DFT results

At the py-sc-fermi, on r²SCAN+rVV10's energies with HSE06's band edges level, Ag1 Al1 Mg2 Se4 (I4̄2m, No. 121) (remark: or more) shows an EF − EV at 700 K of 1.48 eV.